First-principles data

[r²SCAN] LaCuO3 (space group Imma), neutral V_O (6-fold site), supercell size: 40 atoms: D(E) averaged from about 0.4 eV below to about 0.4 eV above EF = 0.264 states/eV per atom
[EV93] TiTaMo4(010) slab (space group Cmmm), film 9.5 angstroms in thickness: E_vac − EF = 3.37 eV
[optB88-vdW] 1T-TaS2, Ga_Ta, substituted fraction x = 1/9 (remark: doubtful: it includes the strain energy of another functional's geometry): substitutional energy = 2.01 eV
[PBEsol] 3R-AgInO2, Ir_In, substituted fraction x = 1/7: substitutional energy = 2.63 eV
[LDA+U] Ti4CO5(100) slab (space group C2/m), film 12.2 angstroms in thickness: D(E) averaged from about 0.2 eV below to about 0.2 eV above EF = 0.324 states/eV per atom
[r2SCAN+D3(BJ)-ATM] K2Na2HgAs2(11-20) slab (space group R-3m), film 10.6 angstroms in thickness: ionization energy = 3.25 eV
[BLYP] BaIr2O6 (space group P-31m), neutral Ir vacancy, 27-atom cell, from the pure elements (remark: doubtful: it includes the strain energy of another functional's geometry): E_f = 3.87 eV
[MACE-MPA-0 (machine-learned potential)] Ta3Nb2Fe (space group Cmmm): volume per atom = 17.0 Å³ per atom
[PBEsol] L12 TiRh3(111) slab, film 11.0 angstroms in thickness: E_vac − EF = 4.79 eV
[HSE06] ScRhNi4 (space group F-43m), neutral Sc_Rh, relative to the pure elements, supercell of 24 atoms (remark: doubtful: it includes the strain energy of another functional's geometry): E_f = -1.10 eV
[HSE06] Sc2MnTeO8 (space group Cmmm), V substituting for Te, 1 in 4: theoretical largest Eg near the Fermi energy = 1.626 eV, largest local spin magnetic moment μ_spin = 2.998 Bohr magnetons
[N12] ZrTi2MoZn2 (space group Cmmm): formation energy per atom = -0.15 eV atom⁻¹
[PBEsol] Co2PdAu5Ni6 (space group C2): D(E) averaged from about 0.4 eV below to about 0.4 eV above EF = 1.254 states/eV per atom, spin polarization P close to the Fermi level = -54.47 %, largest local spin magnetic moment μ_spin = 1.830 Bohr magnetons, energy of mixing ΔE_mix (reference states: CoPd3Ni3 and CoAu3Ni3, both in space group Imm2) = -1.525 meV per atom
[HISS] W11Mo5 (space group Pm), neutral V_Mo (site 3 of 4), supercell size: 32 atoms: D(E) averaged from about 0.4 eV below to about 0.4 eV above EF = 0.337 states/eV per atom
[LDA] LiCl2 (space group P-1), Na_Li, substituted fraction x = 1/8 (remark: doubtful: it includes the strain energy of another functional's geometry): substitutional energy = 0.40 eV
[HSE06] Sc3Cu2Al7 (space group C2/m), neutral V_Al (6-fold site), supercell size: 36 atoms: D(E) averaged from about 0.4 eV below to about 0.4 eV above EF = 0.364 states/eV per atom
[optB86b-vdW] Mg6IrZn (space group I4/mmm), Cd_Zn, substituted fraction x = 1/9 (remark: doubtful: it includes the strain energy of another functional's geometry): substitutional energy = 0.14 eV
[PBEsol] AgAuCl4, neutral V_Cl (2-fold site) in a sheet, supercell size: 36 atoms (remark: doubtful): electron affinity = 6.16 eV
[TM] TlYbS2 (space group R-3m), neutral H_i, relative to the pure elements, supercell of 28 atoms (remark: doubtful: it includes the strain energy of another functional's geometry): E_f = 1.62 eV
[PBEsol] MgNi2Si2 (space group I4/mmm), Ge substituting for Si, 1 in 10: D(E) averaged from about 0.4 eV below to about 0.4 eV above EF = 0.482 states/eV per atom
[HSEsol] Ba2SrAg (space group R3m), neutral H interstitial, 28-atom cell: D(E) averaged from about 0.4 eV below to about 0.4 eV above EF = 0.962 states/eV per atom
[r²SCAN] Cd3HgSe2S2 (space group Amm2): ρ_calc = 5.773 g/cm^3, avg. NN distance rNN = 2.585 angstrom, cell parameter a = 4.264 angstrom, unit cell dimension b = 8.521 angstrom, lattice parameter c = 12.03 angstrom, mean S–neighbor distance (4 nearest neighbors) = 2.568 angstrom
[v2-sregTM] MgZr2Rh(110) slab (space group P4mm), film 6.8 angstroms in thickness: D(E) averaged from about 0.2 eV below to about 0.2 eV above EF = 0.952 states/eV per atom
[PBEsol] Mo2PtAl9 (space group R3), Ga substituting for Al (site 3 of 5), 1 in 36: substitutional energy = 0.22 eV
[HSE06] CdZn2S3 (space group Imm2): theoretical band gap = 2.73 eV
[PBEsol] Cu2AlBSe4(100) slab (space group I-4), film 10.8 angstroms in thickness: electron affinity = 5.13 eV
[PBEsol] Ba2Au4ZnGe3 (space group P-4m2), Sb_Ge (4-fold site), 16.7% Sb substitution: D(E) averaged from about 0.4 eV below to about 0.4 eV above EF = 0.453 states/eV per atom
[rVV10] Nb2Mo3S7Se3 (space group Cm), sheet, thickness of 2 layers: cleavage energy Ecl = 0.50 J/m2
[GW (G0W0 from r2SCAN)] Na2H4AlO4Cl (space group P4/nmm): theoretical largest Eg near the Fermi energy = 7.761 eV, theoretical energy separation between the highest filled and lowest empty states = 7.761 eV
[PET-OMat-S (machine-learned potential)] SrNi4Cu8 (space group I4/mmm): Hill shear modulus = 44.75 GPa, VRH Young's modulus = 118.9 GPa, C11 = 213.4 GPa, C12 = 40.00 GPa, C13 = 84.48 GPa, C33 = 202.3 GPa
[r²SCAN] MgPbSnSe3(11-20) slab (space group P3m1), film 6.2 angstroms in thickness: electron affinity = 4.03 eV
[PBEsol] UAs2 (space group Pnma), (010) surface, 3.8 Å film: magnetic moment = 0.00 μ_B/atom